Calculated properties

Q: What does DFT-r2SCAN give for CeAu2Cd (space group Fm-3m)?
A: The colour CIELAB (L*) is 77, the colour CIELAB (a*) is -3, the colour CIELAB (b*) is 11 and the colour CIELAB (C*) is 11.

Task: estimate the DFT-r2SCAN result for PtRhMg4Si2 (space group P-6m2, No. 187).
Answer: colour CIELAB (L*) 75, colour CIELAB (a*) -1, colour CIELAB (b*) 2 and colour CIELAB (C*) 2

Q: What does DFT-r2SCAN give for ordered SrGa0.5Al3.5 (space group P-4m2, No. 115)?
A: The colour CIELAB (L*) is 82, the colour CIELAB (a*) is 1, the colour CIELAB (b*) is -4 and the colour CIELAB (C*) is 5.

Q: What does DFT-r2SCAN give for Mo8V3 (space group C2/m, No. 12)?
A: The colour CIELAB (L*) is 81, the colour CIELAB (a*) is -2, the colour CIELAB (b*) is 1 and the colour CIELAB (C*) is 2.

Q: What does r2SCAN+rVV10 give for PtSiBi (space group R-3m)?
A: The colour CIELAB (L*) is 80, the colour CIELAB (a*) is 2, the colour CIELAB (b*) is -1 and the colour CIELAB (C*) is 3.

Task: estimate the DFT-r2SCAN result for Pt2YCa (space group Amm2, No. 38).
Answer: colour CIELAB (L*) 77, colour CIELAB (a*) -1, colour CIELAB (b*) 2 and colour CIELAB (C*) 2

Q: What does DFT-r2SCAN give for AuPt2Ca4 (space group R-3m, No. 166)?
A: The colour CIELAB (L*) is 72, the colour CIELAB (a*) is -3, the colour CIELAB (b*) is -1 and the colour CIELAB (C*) is 3.

Task: estimate the DFT-r2SCAN result for Au6Ca5 (space group Immm, No. 71).
Answer: colour CIELAB (L*) 71, colour CIELAB (a*) 7, colour CIELAB (b*) -3 and colour CIELAB (C*) 8